Relaxed structures from a DFT study of Ag at the coincidence interface of Ir(111) with Si-terminated 3C-SiC(111)

They can include metastable forms and reference structures, such as a clean host or a free molecule. Learned potentials proposed many of the starting structures, and made any amorphous part.

A slab (AgC36Ir71Si36, net moment 8.7 μB), relaxed in r2SCAN with the first 30 atoms held:
144
Lattice="8.1561 4.7089 0 -8.1561 4.7089 0 0 0 34.1" pbc="T T F"
Si -2.704 1.57 14.015
Si -0.006 3.127 14.015
Si -2.704 4.686 14.015
Si 2.734 4.686 14.015
Si -5.423 6.279 14.015
Si 0.014 6.279 14.015
Si -2.725 7.836 14.015
Si 2.713 7.836 14.015
Si 0.015 9.395 14.015
C -1.805 3.128 14.529
C 3.633 3.128 14.529
C 0.914 7.837 14.529
C 0.914 1.558 14.646
C -4.523 4.697 14.616
C 0.914 4.697 14.616
C 6.351 4.697 14.616
C -1.805 6.267 14.646
C 3.633 6.267 14.646
Ir -0.451 0.755 16.574
Ir -4.536 3.142 16.574
Ir -1.805 3.128 16.617
Ir 0.901 3.142 16.574
Ir 3.633 3.128 16.617
Ir -5.864 5.487 16.574
Ir -3.17 5.464 16.574
Ir -0.426 5.486 16.574
Ir 2.267 5.464 16.574
Ir 5.011 5.486 16.574
Ir 0.914 7.837 16.617
Ir -1.818 7.851 16.574
Si 0.008 3.128 6.496
Si -2.711 4.698 6.496
Si 2.726 4.698 6.496
Si -5.43 6.267 6.496
Si 0.007 6.267 6.496
Si 5.444 6.267 6.496
Si -2.711 7.837 6.496
Si 2.727 7.837 6.496
Si 0.007 9.407 6.496
C 0.914 1.558 7.087
C -1.805 3.128 7.082
C 3.632 3.128 7.082
C -4.524 4.698 7.086
C 0.914 4.698 7.086
C 6.351 4.698 7.086
C -1.805 6.267 7.087
C 3.632 6.267 7.087
C 0.914 7.837 7.082
Si 0.914 1.558 8.994
Si -1.805 3.128 8.989
Si 3.632 3.128 8.989
Si -4.524 4.698 8.993
Si 0.914 4.698 8.993
Si 6.351 4.698 8.993
Si -1.805 6.267 8.994
Si 3.632 6.267 8.994
Si 0.914 7.837 8.989
C -0.9 1.561 9.597
C -3.615 3.128 9.598
C 1.823 3.128 9.598
C -6.337 4.695 9.598
C -0.9 4.695 9.598
C 4.538 4.695 9.598
C -3.619 6.269 9.597
C 1.818 6.269 9.598
C -0.896 7.837 9.598
Si -0.9 1.56 11.499
Si -3.615 3.128 11.499
Si 1.822 3.128 11.499
Si -6.337 4.696 11.499
Si -0.899 4.696 11.499
Si 4.538 4.696 11.499
Si -3.619 6.269 11.499
Si 1.819 6.269 11.499
Si -0.897 7.837 11.499
C 0.018 3.127 12.104
C -8.153 4.707 12.104
C -2.715 4.707 12.104
C 2.722 4.707 12.104
C -5.436 6.259 12.104
C 0.001 6.259 12.104
C 5.439 6.259 12.104
C -2.701 7.836 12.104
C 2.736 7.836 12.104
Ir -4.525 4.695 18.727
Ir 0.91 4.698 18.728
Ir 6.346 4.695 18.728
Ir -3.174 2.334 18.79
Ir -0.433 2.337 18.789
Ir 2.261 2.332 18.788
Ir -7.249 4.712 18.789
Ir -1.811 4.71 18.791
Ir 3.627 4.71 18.791
Ir -3.153 7.047 18.792
Ir -0.455 7.042 18.791
Ir 2.284 7.047 18.791
Ir -1.804 1.556 20.98
Ir 0.914 1.558 21.022
Ir -5.88 3.916 20.979
Ir -3.159 3.91 20.993
Ir -0.442 3.914 20.979
Ir 2.27 3.913 20.98
Ir 4.987 3.91 20.992
Ir -4.526 6.265 20.98
Ir -1.805 6.267 21.014
Ir 0.913 6.274 20.993
Ir 3.632 6.267 21.014
Ir -0.447 8.625 20.98
Ir -0.446 0.776 23.222
Ir -4.527 3.128 23.222
Ir -1.806 3.129 23.219
Ir 0.916 3.128 23.223
Ir 3.634 3.129 23.218
Ir -5.884 5.482 23.223
Ir -3.168 5.49 23.222
Ir -0.449 5.477 23.222
Ir 2.275 5.479 23.222
Ir 4.994 5.487 23.222
Ir -1.796 7.837 23.223
Ir 0.913 7.836 23.219
Ir -0.429 2.334 25.443
Ir 2.257 2.335 25.442
Ir -3.162 2.354 25.419
Ir -7.242 4.718 25.443
Ir -4.54 4.707 25.433
Ir -1.813 4.691 25.418
Ir 0.914 4.68 25.434
Ir 3.639 4.691 25.418
Ir 6.367 4.708 25.432
Ir -0.435 7.049 25.419
Ir 2.263 7.049 25.418
Ir -3.167 7.063 25.418
Ir -1.848 1.556 27.593
Ir -5.857 3.879 27.592
Ir -3.16 3.912 27.598
Ir 4.989 3.911 27.596
Ir -0.462 3.952 27.592
Ir 2.291 3.953 27.593
Ir -4.482 6.263 27.593
Ir -1.804 6.27 27.596
Ir 0.912 6.272 27.598
Ir 3.634 6.268 27.596
Ir -0.469 8.589 27.593
Ag 0.914 1.559 28.108
